First-principles data

isolated Mn adatom on H-terminated 4H-SiC(0001) (one H per topmost Si), allowing chemical reaction with the surface
functional: HSE06+D3(BJ)//r2SCAN+rVV10
remark: the same calculation in r2SCAN+rVV10 missed its lab check; it reacts with the surface, and a lower structure may well be missing
binding energy against the free atom (positive if bound): 0.81 eV

initially bare bixbyite Y2O3(111), after replacing 1.5 O per nm² by S, reaction O(surface) + 1/2 S2(g) → S(surface) + 1/2 O2(g), 1.94 nm² cell
functional: r2SCAN+rVV10
remark: not checked against measurements
mean reaction energy (from zero up to this coverage): 1.42 eV

rutile SnO2 (space group P42/mnm), Co on Sn's site, neutral, 1 unpaired electron, 1e20 defects/cm³, averaged over directions
functional: r2SCAN + T-matrix and Boltzmann transport
remark: this method missed its lab check; leaves out scattering by the defect's spin or reorientation
reduction of the lattice thermal conductivity at 300 K: 16 %
added thermal resistivity at 300 K: 4.2 m K/kW

GaAs, complex of antisite As on the Ga sublattice and O at the As position (As_Ga–O_As), charge 0, spin 1/2, about C3v symmetry, nucleus: Ga with 1 O at 1.98 Å and 3 As at 2.45 to 2.51 Å, 3.82 Å from the atom with the most spin, mean of 3 alike
functional: PBEsol on HSE06 geometries
remark: this charge is never the stable one; the cell is far too small for this state; the isotropic part lacks core polarization
isotropic ⁶⁹Ga hyperfine coupling a: 341 MHz
axial ⁶⁹Ga hyperfine coupling b (A∥ = a + 2b): 5.29 MHz

amorphous Ga-Zn oxide (Ga:Zn = 2:1), Zn atom (bonded to 4 O; 3.68 Å from the defect) at an O vacancy (charge 0; the missing O was bonded to 3 Ga; nearest metals Ga at 1.3 Å, Ga at 1.8 Å, Ga at 2.9 Å, Zn at 3.4 Å and Ga at 3.5 Å)
functional: HSE06 on r2SCAN geometries
remark: such values missed their lab check; a learned potential made the glass; includes a lasting rearrangement of the glass; the sign means little, as η is near 1
quadrupole coupling C_Q of ⁶⁷Zn: 26.9 MHz

ZrSSe/PtSe₂ heterobilayer, ZrSSe top layer (Se-Zr-S from below) offset by 1/6 of the cell's long diagonal from AbC CaB stacking, site labels read bottom to top with capitals for anions, layers strained to one common lattice, AbC AbC stacking at 1/3
functional: r2SCAN+rVV10
remark: not checked against measurements
energy relative to AbC AbC stacking: 61.98 meV per unit cell
interlayer spacing between the facing atomic planes: 3.464 Å
electrostatic potential step (vacuum above minus below): -35.2 mV

β-Si3N4 (space group P63/m), C on Si's site next to Hf on Si's site, net spin 1 μB at charge +1 and 0 μB at charge 0, in a metastable form at charge 0
functional: r2SCAN
remark: from an extrapolated curve; such values missed their lab check
relaxation energy (charge +1, from the geometry of charge 0): 0.75 eV
Huang Rhys factor (charge +1, from the geometry of charge 0): 16

wurtzite BeO with Zn on 8.33% of the cation sites, stress-free, one quasi-random Be44Zn4O48 cell
functional: HSE06 on r2SCAN+rVV10 geometries
remark: this method missed its lab check
calculated band gap (counting any defect levels): 7.8 eV

diamond cubic Si (space group Fd-3m), Au on Si's site next to Se on Si's site, charge +1, spin 1, about C3v symmetry, nucleus: Si with 4 Si at 2.33 to 2.36 Å, 3.74 Å from the atom with the most spin, mean of 3 alike
functional: HSE06
remark: the ground state is unsure; the isotropic part lacks core polarization
isotropic ²⁹Si hyperfine coupling a: 3.30 MHz
axial ²⁹Si hyperfine coupling b (A∥ = a + 2b): -0.44 MHz

SiCl₂(CH₃)₂* dissociation into SiCl₂CH₃* and CH₃* on Ni(111)
functional: RPBE//rev-vdW-DF2
remark: only an estimate, as no saddle converged; further bonds break past the saddle
energy of the transition state relative to the gas-phase reactant: 1.79 eV

amorphous In-Zn mixed oxide with a molar In-to-Zn ratio of 1:2, Zn atom (bonded to 4 O; 2.15 Å from the defect) at an O vacancy (charge +2; the missing O was bonded to 5 Zn; nearest metals Zn at 2.0 Å, Zn at 2.1 Å, Zn at 2.1 Å, Zn at 2.5 Å and Zn at 2.5 Å)
functional: LAK on r2SCAN geometries
remark: such values missed their lab check; a learned potential made the glass; includes a lasting rearrangement of the glass
quadrupole coupling C_Q of ⁶⁷Zn: 23.2 MHz

diffusion of the interstitial O along the coincidence interface of Al-terminated θ-CuAl2(001) with N-terminated WC-type TaN(0001), matched at 3:15 surface cells, rotated by 15°, TaN strained by 0.1% and -3.7%
functional: RPBE
remark: the same calculation in r2SCAN missed its lab check; an idealized interface
migration barrier (along [010]): 1.92 eV
migration barrier (along [-100]): 1.92 eV
migration barrier in the easiest direction minus the bulk's: 0.85 eV
migration barrier in the easiest direction minus the bulk's, plus the segregation energy: 0.08 eV

amorphous 2:3:1 indium-gallium-zinc oxide, O atom (neighbours Ga at 1.84 Å (which has 5 O), Zn at 1.97 Å (4 O), In at 2.06 Å (5 O)), melt-quench model no. 8, without defects, 1 eV smearing, energy calibration from the experimental ZnO peak position
functional: r2SCAN with half a core hole
remark: such values missed their lab check; a learned potential made the glass
onset of the O K-edge absorption (where the cross-section reaches 0.25 Mb): 531.90 eV
centroid of the O K-edge absorption (over 528 to 548 eV): 538.96 eV
peak energy of the O K-edge absorption (1st of 5 peaks): 535.4 eV
peak energy of the O K-edge absorption (2nd of 5 peaks): 539.1 eV
peak energy of the O K-edge absorption (3rd of 5 peaks): 541.9 eV
peak energy of the O K-edge absorption (4th of 5 peaks): 545.5 eV

hydroxylated monoclinic HfO2(001), with 7.6 bridging OH per nm², then modified (OH replaced by F: 5.7 per nm²), recoil ejection of HfF from the surface, outward-normal kick to the whole HfF group incl. shared ligands, 4 Hf-O, 1 Hf-F and 1 F-Hf bonds to the surface, Hf 1.16 Å below the highest atom, 1.06 nm² cell, 0 K, one trajectory, 16.4 eV recoil
functional: r2SCAN molecular dynamics
remark: may be off, as the trajectory didn't conserve energy well
gain in potential energy (at 161.8 fs): 11.01 eV
gain in potential energy (at 223.3 fs): 11.95 eV

dissociation of adsorbed HCOOH into adsorbed CHOH and O on CH₂CHCH₂-precovered Ru(0001) (2.9 CH₂CHCH₂ per nm²), slab area 1.02 × 10⁻¹⁴ cm² per cell
functional: RPBE//rev-vdW-DF2
remark: any barrier to entering the layer is left out
energy of the transition state relative to the gas-phase reactant: 1.06 eV

amorphous 2:1:2 indium-gallium-zinc oxide, In atom (with a share of the trapped electrons; neighbours O at 2.17, 2.20 and 2.42 Å; nearest metal Ga at 3.08 Å; 2.93 Å from the defect) at interstitial H (charge -1; as a hydroxyl; nearest metals In at 2.6 Å, In at 2.6 Å, Zn at 2.8 Å, In at 2.9 Å and Zn at 3.1 Å)
functional: LAK ΔSCF on r2SCAN geometries
remark: not checked against measurements; a learned potential made the glass; it may ionize in a larger cell; metals trap two of the electrons, and in HSE06 such forms are almost never as stable as charge +1; without the cell's charged background, about 0.2 eV higher per unit of positive charge
core-level In 3d binding-energy shift (relative to its element's mean in the defect-free film): -0.70 eV

otherwise clean InP(110) surface, reaction Ga(CH3)2* → GaCH3* + CH3* (decomposition of an adsorbed fragment; the group's CH3 moves to a surface In atom that is bonded to its site, and its Ga atom bonds to a surface P atom that is two bonds from its site) at two bonded surface atoms (In-CH3 and P-Ga(CH3)2), slab model with a 1.47 nm² lateral cell
functional: rev-vdW-DF2//r2SCAN+rVV10
remark: not checked against measurements
reaction energy: 0.33 eV
reaction energy (to the product, at the best site found): -0.01 eV

a 4-layer stack of MoSi2N4 in AbBcBbA BcCaCcB CaAbAaC BcCaCcB stacking, sites lettered from the bottom, anions in capitals
functional: rev-vdW-DF2
remark: not checked against measurements
spacing between the facing atomic planes of layers 1 and 2 (from the bottom): 2.993 Å
spacing between the facing atomic planes of layers 2 and 3 (from the bottom): 2.990 Å
spacing between the facing atomic planes of layers 3 and 4 (from the bottom): 2.992 Å

β-Ga₂O₃, complex of Mg at the Ga position and a Ga vacancy defect (Mg_Ga–Vac_Ga), 4-fold O-coordinated Ga site (mean distance 1.84 Å) and 4-fold O-coordinated Ga site (mean distance 1.84 Å), total magnetic moment 2 μB for q = +2 and 1 μB for q = +1
functional: HISS + one-dimensional multiphonon theory with HSE06 coupling
remark: the same atoms are lower as another defect; the host also self-traps holes; the repulsion is overstated; such values missed their lab check badly, and real capture can be far faster
direct multiphonon capture cross-section at 300 K (hole capture at charge +1): 2.6e-20 cm²

gallium-doped Hf₀.₅Zr₀.₅O₂ in the polar Pca2_1 phase, Ga on 12.5% of cation sites with compensating V_O on 3.12% of O sites, in-plane cell vectors of the polar phase's (001) plane scaled by 0% biaxial strain, own orientation of lowest energy, one special quasi-random Hf₁₄Zr₁₄Ga₄O₆₂ cell
functional: HSE06 on r2SCAN+rVV10 geometries
remark: not checked against measurements
calculated band gap (counting any defect levels): 5.4 eV

amorphous 1:2:1 indium-gallium-zinc oxide, O atom (neighbours Ga at 1.85 Å (which has 5 O), Ga at 1.87 Å (5 O), In at 2.11 Å (6 O)), melt-quench model no. 7, without defects, 1 eV smearing, energy calibration from the experimental ZnO peak position
functional: LAK with a full core hole on r2SCAN geometries
remark: not checked against measurements; a learned potential made the glass
peak cross-section of the O K-edge absorption (1st of 3 peaks): 0.96 Mb
peak cross-section of the O K-edge absorption (2nd of 3 peaks): 0.92 Mb
peak cross-section of the O K-edge absorption (3rd of 3 peaks): 0.66 Mb

hydroxylated monoclinic ZrO2(-111), with 4.5 bridging OH per nm², reaction O-H* + TaCl5 → O-TaCl4* + HCl (first ligand exchange), 1.33 nm² cell
functional: ωB97M-V//r2SCAN+rVV10
remark: not checked against measurements; a more strongly bound state lies off this path
adsorption energy before reaction (negative if bound): -2.81 eV

amorphous 2:1:3 indium-gallium-zinc oxide, In atom (bonded to 5 O; 2.70 Å from the defect) at interstitial H (charge -1; as a hydroxyl; nearest metals Zn at 2.1 Å, Zn at 2.3 Å, Zn at 2.4 Å, In at 2.5 Å and In at 2.7 Å)
functional: r2SCAN
remark: such values missed their lab check, which had only other elements; a learned potential made the glass; the structure isn't a minimum in HSE06; metals trap two of the electrons, and in HSE06 such forms are almost never as stable as charge +1; includes a lasting rearrangement of the glass
quadrupole coupling C_Q of ¹¹⁵In: 137 MHz
field-gradient asymmetry η: 0.73

bare anatase TiO2(101), surface Ti atom (bonded to 5 O, and to F of the adsorbate; 0.7 Å below the adsorbate-free surface's top heavy atom; one of 2 alike) beside intact adsorbed ClF3, coverage 0.86 per nm²
functional: PBEsol ΔSCF on r2SCAN+rVV10 geometries
remark: its lab check passed, but had no case like this; at best metastable, as a reacted form is lower; less sure for a transition metal in a compound
core-level Ti 2p3/2 binding-energy shift (relative to the substrate's own line): 0.01 eV